Calculations on Y5InN6 [P2/m, No. 10] with DFT-HSE06 yield a mean interatomic distance between yttrium and its 6 nearest neighbouring atoms of 2.421 angstrom. Calculations on La2YCu3O6 [C2/m, No. 12] with DFT-HSE06 yield a mean interatomic distance between yttrium and its 6 nearest neighbouring atoms of 2.294 angstrom and a mean interatomic distance between lanthanum and its 6 nearest neighbouring atoms of 2.434 angstrom. Calculations on Y4GePTe2 [P2/m] with DFT-r2SCAN yield a mean interatomic distance between yttrium and its 6 nearest neighbouring atoms of 3.000 angstrom. With DFT-HSE06, we obtain for YMoN3 [P21/m] a mean interatomic distance between yttrium and its 6 nearest neighbouring atoms of 2.363 angstrom. With DFT-r2SCAN, we obtain for Y4In2O9 [Cm] a mean interatomic distance between yttrium and its 6 nearest neighbouring atoms of 2.306 angstrom and a mean interatomic distance between indium and its 6 nearest neighbouring atoms of 2.250 angstrom. With DFT-HSE06, we obtain for Y4Sc2WO12 [P1, No. 1] a mean interatomic distance between yttrium and its 6 nearest neighbouring atoms of 2.276 angstrom. Calculations on Li2YScI8 [C2/m, No. 12] with HSE06+D3 yield a mean interatomic distance between yttrium and its 6 nearest neighbouring atoms of 3.016 angstrom and a mean interatomic distance between scandium and its 6 nearest neighbouring atoms of 2.899 angstrom. Calculations on YGaSi2O7 [C2, No. 5] with DFT-r2SCAN yield a mean interatomic distance between yttrium and its 6 nearest neighbouring atoms of 2.287 angstrom and a mean interatomic distance between gallium and its 6 nearest neighbouring atoms of 2.009 angstrom.